Simulation summary

At the PBEsol level, Sn2SbNbO6 in Amm2 (at the lattice parameters of Pb2SbNbO6) shows a mean distance to the closest neighbouring atom of 2.021 Å and a mean distance d_avg of the 5 nearest atoms from the Sn site of 2.465 Å.